Simulation summary

Ta3Ti2VC6 (P-1, no. 2), neutral interstitial H (H_{i}), 24-atom cell
functional: HSE06
density of states within about 0.4 eV of the Fermi energy: 0.249 states/eV per atom

AuAg2In (I-4m2)
functional: r²SCAN+D3(BJ)
density of states within about 0.4 eV of the Fermi energy: 0.288 states/eV per atom

Sr3Ag2 (R-3, no. 148), Ba-on-Sr substitution (Ba_{Sr}) (14-fold site), 5.56% Ba
functional: r2SCAN
density of states within about 0.4 eV of the Fermi energy: 0.739 states/eV per atom

V2MnPd8 (C2/m, no. 12)
functional: PBEsol
remark: doubtful
density of states within about 0.4 eV of the Fermi energy: 0.894 states/eV per atom
spin polarization ratio near the Fermi energy: -16.44 %
G_VRH: 74.91 GPa
VRH Young's modulus: 199.0 GPa
largest local spin magnetic moment μ_spin: 3.826 μ_B
Poisson's ratio from the Hill-averaged bulk and shear moduli: 0.328